When Re [P6₃/mmc] (tensile loading in the [2-1-10] direction, uniaxial stress state) is calculated with r2SCAN (remark: in r2SCAN the structure is unstable, or nearly so, even before it's strained), the energy relative to the unstrained structure at 1% tensile strain is 2.1 meV/atom, the energy relative to the unstrained structure at 2.5% tensile strain is 12.4 meV/atom, the energy relative to the unstrained structure at 5% tensile strain is 42.1 meV/atom and the energy relative to the unstrained structure at 7.5% tensile strain is 77.8 meV/atom. When C on Si's site near the interface of nitrided SiO2 on the polar faces of 4H-SiC (0.9 Å into the amorphous SiO2 from interface 2, the C face, (000-1), of 4H-SiC against nitrided SiO2, at a site bonded to 1 C + 3 O) is calculated with TASK (remark: one site in one model; a metastable level in HSE06; includes a wider rearrangement of the stack; its depth differs with its charge; the same calculation in HSE06 missed its lab check), the E(-1/-2) − E_V in terms of the 4H-SiC valence band edge is 1.55 eV. When an O atom (bonded to 2 Ga and 1 Zn at 1.86 to 2.01 Å) in amorphous ternary oxide containing gallium and zinc in a mole ratio of 1 to 1 (pristine structure from quench run 6) is calculated with r2SCAN (remark: such values missed their lab check; a learned potential made the glass), the C_Q (e²qQ/h) of ¹⁷O is 4.80 MHz and the quadrupolar asymmetry is 0.23. When a Zr atom (bonded to 5 O at 1.92 to 2.28 Å; 1.8 Å from the defect's centre; 4.5 Å into the amorphous ZrO2 from the interface) at an O vacancy (charge 0; 5.7 Å into the amorphous ZrO2 from the interface) in a stack of amorphous ZrO2 on amorphous Al2O3 is calculated with HSE06 ΔSCF (remark: atoms' shifts narrowly missed their lab check; one small model of the interface; includes a wider rearrangement of the stack), the ΔBE(Zr 3d) vs. the interior mean of defect-free amorphous ZrO₂ is -1.15 eV. We ran DD-r2SCAN on beryllium at the aluminum position adjacent to calcium at the aluminum position (Be_{Al}–Ca_{Al}) in wurtzite AlN (global-minimum configuration found for each charge state) (remark: not checked against measurements) and found that its V_rel (q = 0) is 6.1 Å^3, its strain derivative of the formation energy in charge state 0 under tensile biaxial strain in the (001) plane is -104 meV/%, its dE_f/dε for uniaxial stress ∥ [100] (ε > 0 in tension, q = 0, min. over orientations) is -113 meV/% and its maximum ∂E_form/∂ε over orientations, uniaxial tension along [100] with lateral relaxation, charge state 0 is 62 meV/%. We ran RPBE on Ru_Si at the CoSi₂(111)/Ti(0001) coincidence interface (Si-terminated CoSi₂) (1 solute per 0.86 nm², 7:12 surface unit cell match, twist angle 10.9°, Ti strain -2.2% and -2.2%) (remark: the same calculation in r2SCAN missed its lab check; an idealized interface, with no sites tried inside the Ti; the partner has distorted; a lower, rearranged form isn't counted; the interface was relaxed in a higher electronic state; the conductor would break within itself first) and found that its change in ideal work of separation per segregant atom, Rice-Wang thermodynamic model, segregant on the Ti fracture surface (negative if embrittling) is -0.01 eV. We ran transition-state theory on r2SCAN+rVV10 on the reaction NH3(g) + C2H5* → NH2* + C2H6(g) (exchange with a surface group; the molecule's H atom bonds to the surface group's C atom, and the rest of the molecule stays on the surface) at a surface Ga atom on otherwise clean GaN(10-10) (a neighbouring N bears H, 1.32 nm² cell) (remark: not checked against measurements) and found that its lg(r/s⁻¹) per free surface site, gas → TS, 1 Torr, 700 °C is 2.5, its lg(r/s⁻¹) per free surface site, gas → TS, 1 Torr, 900 °C is 2.5, its lg(r/s⁻¹) per free surface site, gas → TS, 1 Torr, 1100 °C is 2.6, its log10 of the rate coefficient in s⁻¹ for crossing the barrier out of the adsorbed state at 700 °C is 5.5, its log10 of the rate coefficient in s⁻¹ for crossing the barrier out of the adsorbed state at 900 °C is 6.8 and its log10 of the rate coefficient in s⁻¹ for crossing the barrier out of the adsorbed state at 1100 °C is 7.8. We ran harmonic transition-state theory on RPBE//rev-vdW-DF2 on RuH₂(PF₃)₄* → RuH(PF₃)₄* + H* on the Al-terminated RuAl(100) surface with 2.5 CH₃/nm² preadsorbed (A = 1.61 nm²) (remark: an adsorbed state may be short-lived; only an estimate, as no saddle converged; may be too fast, as any rise to the separated fragments isn't counted; the reactant is unbound in this method, so this means little) and found that its base-10 logarithm of the forward reaction rate constant in s⁻¹ at 200 °C is 7.1, its base-10 logarithm of the forward reaction rate constant in s⁻¹ at 300 °C is 8.0 and its base-10 logarithm of the forward reaction rate constant in s⁻¹ at 400 °C is 8.7.